Computed values

Within TASK, orthorhombic TlO4Cl(001) (Pnma, no. 62) (7.5 Å thin film) is found to have a conduction band minimum below the vacuum level of 0.77 eV.
Within r2SCAN, the (001) surface of Ge2Si (P2/m) (9.7 Å film, hydrogen-capped) is found to have a conduction band minimum below the vacuum level of 3.55 eV.
Within HSE06+D3(BJ), an atomically thin sheet of BiSb5Se6Te3 (Cm, no. 8) (2-layer slab) is found to have a conduction band minimum below the vacuum level of 4.62 eV.
Within mBEEF, CdAlSbSe(11-20) (R3m, no. 160) (19.5 Å thin film) is found to have a conduction band minimum below the vacuum level of 4.14 eV.
The (010) surface of RbNbS3 (Cmc21) (12.1 Å film) was studied in r2SCAN, where its conduction band minimum below the vacuum level equals 4.68 eV.
MgPb4S4Se(100) (Imm2, no. 44) (8.1 Å thin film) was studied in r2SCAN, where its conduction band minimum below the vacuum level equals 3.01 eV.
The (010) surface of In2Al2PSb3 (Cm) (4.4 Å film) was studied in r2SCAN, where its conduction band minimum below the vacuum level equals 3.58 eV.
Within PBEsol, CdSnGe2O6(001) (C2/c, no. 15) (10.5 Å thin film) is found to have a conduction band minimum below the vacuum level of 4.04 eV.